First-principles data

optPBE-vdW run on CuI, neutral I vacancy in a sheet, 36-atom cell, I-rich (remark: doubtful: it includes the strain energy of another functional's geometry) finished: E_f = 2.4 eV
HSEsol run on MgHfO3 (R-3) finished: electron effective mass = 1.86 m₀
PBEsol+DMFT run on Fe₃Ge (Fm3̄m), Cd at the Fe position (next to 8 Fe), on 1 of 24 sublattice sites finished: largest paramagnetic-state d-shell local moment at long times = 2.345 Bohr magnetons, maximum instantaneous local moment of a d shell = 2.603 Bohr magnetons
MVS run on Pt3Sb2 (Ibam), (110) surface, 22.3 Å film finished: D(E) averaged from about 0.2 eV below to about 0.2 eV above EF = 0.343 states/eV per atom
r²SCAN run on ScInAl₂N₄(010) surface (C2/m), slab thickness = 4.6 Å finished: average nearest-neighbour interatomic distance = 2.038 Å, film thickness (nucleus to nucleus) = 3.508 Å, minimum distance between any two atoms = 1.949 Å
SevenNet-l3i5+D3(BJ) (machine-learned potential) run on LaAlNb2O8 (P2) finished: average volume per atom = 12 Å³/atom
HSE06 run on HfTi₇C₂N₂ (Pmm2), F at the N position (next to 2 Hf and 4 Ti), on 1 of 6 sublattice sites finished: substitution energy = 1.1 eV
PBEsol run on Hf₂Nb₂CN₃ (P2/m), neutral N antisite on the C site, 32 atoms per supercell finished: D(E) averaged from about 0.4 eV below to about 0.4 eV above EF = 0.379 states/eV per atom
PET-OMat-S+D3(BJ) (machine-learned potential) run on ZrSSe (Pmn2₁), 2D slab, 3-layer finished: cleaving energy = 0.4 J/m²
r²SCAN+D3(BJ) run on ordered SnS₁.₅Te₀.₅, Nb at the Sn position (next to 4 S and 2 Te) in a sheet, on 1 of 12 sublattice sites (remark: doubtful) finished: substitution energy = -0.9 eV
N12 run on TaCo4Ag (F-43m), neutral O interstitial, 24-atom cell finished: D(E) averaged from about 0.4 eV below to about 0.4 eV above EF = 1.300 states/eV per atom, DOS spin polarization near EF = -35.06 %, total spin magnetic moment of the cell = 9.2 Bohr magnetons, maximum local spin moment = 0.794 Bohr magnetons
HISS run on In₂Te, (110)-cut slab, thickness ≈ 12 Å, Au substituted for the outermost In finished: calculated bandgap = 0.0 eV